rev-vdW-DF2 run on surface reaction CH3C(CH2)OH_ads → CH3C(CH)OH_ads + H_ads on NiSi(111), Ni/Si termination (remark: not checked against measurements) finished: ΔEr (each adsorbed species calculated separately) = 0.01 eV
RPBE//rev-vdW-DF2 run on splitting of Al(CH3)Br* into co-products AlBr* and CH3* on the (111) face of molybdenum (remark: this method puts whole depositions too far uphill) finished: ΔEr (each adsorbed species calculated separately) = 0.00 eV
RPBE//rev-vdW-DF2 run on reaction TaH3(Cp)* → TaH3* + (Cp)* on N-terminated ε-TaN(10-11) (remark: this method puts whole depositions too far uphill) finished: ΔEr (each adsorbed species calculated separately) = 1.35 eV
rev-vdW-DF2 run on the reaction RhI3* → RhI2* + I* on Rh(111) (remark: this method puts whole depositions too far uphill) finished: ΔEr (each adsorbed species calculated separately) = -0.03 eV
PBE0-D3(BJ) on r2SCAN+rVV10 geometries run on non-crystalline Al2O3, reaction Al-O + HBr → Al-Br + H-O of one molecule with one Al-O bond, attack at the Al of one AlO5 unit, on a typical 1.91 Å bond whose leaving O is shared by 4 Al at 91°, 92° and 156° to it (remark: the same calculation in r2SCAN+rVV10 missed its lab check on reaction energies; a learned potential made the glass; other bonds change too; the search is unsure in glasses with a metal; the molecule falls apart with no barrier; the attacked bond doesn't fully break) finished: energy of the product minus that of the free molecule plus the empty glass = 2.65 eV
rev-vdW-DF2 run on SiIN(CH3)2* → N(CH3)2* + SiI* on the Si-terminated (10-11) surface of hexagonal MoSi2 (remark: not checked against measurements) finished: ΔEr (each adsorbed species calculated separately) = -0.06 eV
RPBE//rev-vdW-DF2 run on the reaction Al(CH3)3* + TaI5* → Al(CH3)3I* + TaI4* on Al-terminated Al3Ta(110) (remark: this method puts whole depositions too far uphill) finished: ΔEr (each adsorbed species calculated separately) = -1.06 eV
r2SCAN+rVV10//rev-vdW-DF2 run on the reaction C2H5* → CH3* + CH2* on Ni-terminated δ-Ni2Si(100) (axes b < a < c) (remark: not checked against measurements) finished: ΔEr (each adsorbed species calculated separately) = 0.32 eV
rev-vdW-DF2 run on fragmentation of surface-bound CH2C into surface-bound CH2 and a carbon adatom on the (001) face of beta-Mo2N terminated by molybdenum and nitrogen (remark: not checked against measurements) finished: ΔEr (each adsorbed species calculated separately) = -0.21 eV
r2SCAN+rVV10//rev-vdW-DF2 run on surface reaction Si2H6_ads + Br_ads → SiH3SiH2_ads + HBr_ads on Si-terminated TaSi2(10-12) (remark: not checked against measurements; an adsorbate has partly split) finished: ΔEr (each adsorbed species calculated separately) = 1.22 eV
optB88-vdW//r2SCAN+rVV10 run on TiN(111), with a full layer of F in the places of the next N, reaction F* + BuSH → SBu* + HF (BuSH = butanethiol), 0.93 nm² cell (remark: not checked against measurements) finished: reaction energy from the separated reactants to the adsorbed products = -0.26 eV, overall reaction energy, separated reactants to separated products = 0.08 eV, energy cost of desorbing the volatile by-product = 0.34 eV
rev-vdW-DF2 run on SiH3OC(CH3)(CHC(CH3)(O))(a) → SiH2OC(CH3)(CHC(CH3)(O))(a) + H(a) on CoSi (100) with Co/Si termination (remark: not checked against measurements; a lower, chelated state may have been missed) finished: ΔEr (each adsorbed species calculated separately) = -0.45 eV
RPBE//rev-vdW-DF2 run on the reaction CH2C(C)C(CHC)CHCHCC* → CCHCCHCHCC* + CH2CC* on Ru(10-11) (remark: not checked against measurements) finished: ΔEr (each adsorbed species calculated separately) = -0.43 eV
rev-vdW-DF2//r2SCAN+rVV10 run on clean Cu(111), reaction HfCp(NMe2)3 → Hf(C5H5)(NMe2)2* + NMe2* (HfCp(NMe2)3 = (cyclopentadienyl)tris(dimethylamido)hafnium), surface cell area 0.88 nm² (remark: not checked against measurements) finished: reaction energy from the separated reactants to the adsorbed products = -0.75 eV
RPBE//rev-vdW-DF2 run on reaction Cu(CH3NC(CH3)NCH2)* → Cu* + CH3NC(CH3)NCH2* on Al-terminated θ-CuAl2(001) (remark: this method puts whole depositions too far uphill; the surface itself rearranges) finished: ΔEr (each adsorbed species calculated separately) = -0.03 eV
rev-vdW-DF2//r2SCAN+rVV10 run on amorphous Si3N4 functionalized with NH2 (4.3/nm²) and NH (4.3/nm²), etch step (*N)2(*NH)Si(NH2) + H2O(g) → (*N)2(*NH)Si(OH) + NH3(g) (H2O replacing NH2), initial d(Si-N) = 1.71, 1.71, 1.81, 1.85 Å at the reacting Si, 1.71 Å bond broken, cell area 1.16 nm² (remark: not checked against measurements; its edge-sharing tetrahedra may be unusually reactive; one patch of a glass that a learned potential made; one site of one small amorphous model; other bonds change too; the surface is metastable, as it has a lower form) finished: overall reaction energy (isolated reactants to isolated products) = -0.26 eV, ΔE_rxn from isolated reactants to adsorbed products (before desorption) = -0.81 eV
RPBE//rev-vdW-DF2 run on elementary step SiI2OH* + * → SiI2* + OH* on Si-terminated Mo3Si(110) (remark: not checked against measurements) finished: ΔEr (each adsorbed species calculated separately) = 0.45 eV
PBE0-D3(BJ) on r2SCAN+rVV10 geometries run on porous organosilicate glass (SiCOH) with two methyl groups to three Si (modelled as Si27C18O45H54), reaction Si-O + HCl → Si-Cl + H-O of one molecule with one Si-O bond, at one 1.62 Å bond picked as typical, with the attacked Si bonded to 3 O and 1 C, and the leaving O to 2 Si at an angle of 141° to the bond (remark: the same calculation in r2SCAN+rVV10 missed its lab check on reaction energies; the glass is a bond-switching model) finished: energy of the product minus that of the free molecule plus the empty glass = 0.34 eV
rev-vdW-DF2 run on reaction cod* → cyclo[CH2CH2CHCHCH2CHCHCH]* + H* on Al/Ir-terminated IrAl(110), cod: 1,5-cyclooctadiene (remark: not checked against measurements) finished: ΔEr (each adsorbed species calculated separately) = -0.01 eV
RPBE//r2SCAN+rVV10 run on clean silicon (001) surface with a 2×1 reconstruction, reaction In (second layer) + Si (top layer) → In (top layer) + Si (second layer) (direct exchange between the top two layers; the two bonded atoms swap places directly, with no adatom or vacancy to help), 2.36 nm² supercell (remark: not checked against measurements; the surface rearranged as it relaxed) finished: reaction energy ΔE = -0.66 eV
rev-vdW-DF2//r2SCAN+rVV10 run on otherwise clean GaN(11-20), reaction CH3* + H* → CH4(g) (recombinative desorption) at two bonded surface atoms (Ga-CH3 and N-H), 1.14 nm² cell (remark: not checked against measurements) finished: energy of reaction to the separated products = 0.79 eV, energy of reaction to the adsorbed products (desorption not included) = 0.62 eV, energy needed to release the adsorbed product into the gas phase = 0.17 eV
HSE06-D3(BJ)//r2SCAN+rVV10 run on Si(100)-(2×1), with one F on each dimer atom, etch step (*Ge)(*Si)SiF2 → the surface without it + SiF2(g) (SiF2 leaving; once the site has reacted with 1 F2; Ge in place of one of the site's Si neighbours), 1.18 nm² cell (remark: not checked against measurements) finished: ΔE_rxn before desorption of the products = 2.69 eV
rev-vdW-DF2//r2SCAN+rVV10 run on bare α-MoO3(010), ligand transfer O* + BBr3 → O-BBr2* + Br*, which hands Br to a top Mo atom (originally bonded to 6 O), 1.29 nm² cell (remark: not checked against measurements; the slab may be too thin) finished: ΔE from the separated reactants to the product = 0.02 eV
RPBE//rev-vdW-DF2 run on H2* + Cl* → HCl* + H* on an Al-terminated Al3Ti(110) slab (remark: not checked against measurements) finished: ΔEr (each adsorbed species calculated separately) = 1.10 eV